{"compound": "A-type La2O3", "system": "complex formed by an Y dopant on a La site and a Zr dopant on a La site, charge 0, spin 1/2, about Cs symmetry, nucleus: Zr with 5 O at 2.06 to 2.13 Å, part of the defect and with the most spin", "method": "PBEsol on HSE06 geometries", "remark": "this charge is never the stable one; the sign means little, as η is near 1", "C_Q(⁹¹Zr) [MHz]": -48.0}
{"compound": "monoclinic ZrO2", "space_group": "#14", "system": "complex formed by a C dopant on an O site and a Ge dopant on a Zr site, charge +1, spin 1/2, on the O site with 4 Zr at a mean 2.21 Å, about C1 symmetry, nucleus: O with 1 C at 1.41 Å and 3 Zr at 2.15 to 2.43 Å, 1.41 Å from the atom with the most spin", "method": "hybrid DFT (HSE06)", "remark": "this charge is never the stable one", "Fermi contact hyperfine coupling a_iso of ¹⁷O [MHz]": -14.9, "anisotropic ¹⁷O hyperfine coupling constant b (A∥ = a + 2b) [MHz]": -21.9, "quadrupolar coupling constant χ of oxygen-17 [MHz]": -7.29, "quadrupole asymmetry parameter": 0.36, "N↑ − N↓ in the atom's Voronoi cell [electrons]": 0.123, "s-orbital spin population in the atom's PAW sphere [electrons]": 0.002}